First-principles data

Q: What does rVV10 give for I2 P1 Pb1 Sc1 (P-6m2)?
A: The hole effective mass m_h* harmonically averaged over directions is 0.659 m_e.

Task: estimate the rev-vdW-DF2 result for Ge1 Mg4 O8 Si1 (P3m1) (+1.6% uniaxial strain along [0001]).
Answer: hole effective mass m_h* harmonically averaged over directions 2.897 m_e

Q: What does DFT (LDA) give for Pb4 S1 Se1 Te2 (R3m) (+2% biaxial strain in the (0001) plane) (remark: doubtful: the gap is so narrow that the bands may be inverted)?
A: The hole effective mass m_h* harmonically averaged over directions is 0.108 m_e.

Q: What does DFT-PBE give for O4 Si1 Sn1 (F-43m) (remark: doubtful)?
A: The hole effective mass m_h* harmonically averaged over directions is 2.583 m_e.

Task: estimate the DFT-PBE result for O1 P2 Si2 (Cmc21) (-1% biaxial strain in the (001) plane).
Answer: hole effective mass m_h* harmonically averaged over directions 0.774 m_e, E_strain 1.567 meV/atom and average in-plane normal stress (+ tensile, − compressive) -1.282 GPa

Task: estimate the MS2 result for TiGeO4 (F-43m) (on the lattice of SiGeO4) (remark: doubtful).
Answer: hole effective mass m_h* harmonically averaged over directions 2.362 m_e

Task: estimate the rSCAN result for Al1 Ga1 In2 N4 (Pm).
Answer: hole effective mass m_h* harmonically averaged over directions 0.415 m_e

Task: estimate the DFT-PBEsol result for rutile TiO2 (P42/mnm) (-1.2% biaxial strain in the (110) plane).
Answer: hole effective mass m_h* harmonically averaged over directions 3.830 m_e
Experiment gives unstrained TiO2 (anatase, I41/amd) a hole mass of 0.8 m_e.

Q: What does DFT-PBE give for C1 Li1 (Immm) (-2.25% biaxial strain in the (100) plane, other dimensions held)?
A: The hole effective mass m_h* harmonically averaged over directions is 1.774 m_e, the E_strain is 5.821 meV/atom and the average in-plane normal stress (+ tensile, − compressive) is -3.451 GPa.

Task: estimate the rev-vdW-DF2 result for Al1 Cl2 Cr1 O2 (Pmm2) (+3% uniaxial strain along [010], other dimensions held) (remark: doubtful).
Answer: hole effective mass m_h* harmonically averaged over directions 1.158 m_e

Task: estimate the DFT-PBEsol result for In1 N2 Sc1 (R-3m) (+3% uniaxial strain along [0001]).
Answer: hole effective mass m_h* harmonically averaged over directions 0.424 m_e, E_strain 10.61 meV/atom and tension-positive uniaxial stress 9.499 GPa

Task: estimate the DFT (LDA) result for O2 Pb1 Se1 Zr1 (P4/mmm).
Answer: hole effective mass m_h* harmonically averaged over directions 0.170 m_e

Task: estimate the DFT-PBE result for Cd3Pb3S5Se (P3m1).
Answer: hole effective mass m_h* harmonically averaged over directions 1.290 m_e

Q: What does DFT-PBE give for β-NaFeO2-type zinc germanium nitride (+4.5% shear strain between [001] and [010])?
A: The hole effective mass m_h* harmonically averaged over directions is 0.484 m_e.

Q: What does DFT-PBEsol give for YSc2In2N5 (R-3m) (+0.8% biaxial strain in the (0001) plane)?
A: The hole effective mass m_h* harmonically averaged over directions is 0.414 m_e, the E_strain is 1.894 meV/atom and the average in-plane normal stress (+ tensile, − compressive) is 3.245 GPa.

Q: What does RPBE give for Zr3Si5C8 (P3m1) (+1% uniaxial strain along [0001])?
A: The hole effective mass m_h* harmonically averaged over directions is 0.371 m_e.